Computed values

Crystal & System & Functional & Remark & Net Nb growth per cycle (200 °C) [atoms/nm²] & Net Si growth per cycle (200 °C) [atoms/nm²] & Net Nb growth per cycle (300 °C) [atoms/nm²] & Net Si growth per cycle (300 °C) [atoms/nm²] \\
\hline
thermal ALD of NbSi2 on Si-terminated NbSi2(10-12) using Nb(CH3O)5 and then SiH2I2 & doses: 10 Pa for 2 s then 100 Pa for 10 s, with 5 s purges & a mean-field microkinetic model on rev-vdW-DF2 (worse than guessing on published processes) & this model missed its lab check; growth from the precursor alone may be false; the model has no sink for the precursor's carbon, so any that stays limits growth; some by-products' volatility is assumed; saturation is unsure, as dense layers rebuild the surface; no growth of NbSi2, with solid SiO2 favoured; that may be false, as this functional puts deposition too far uphill & 0.14 & 0.29 & 0.016 & 0.033 \\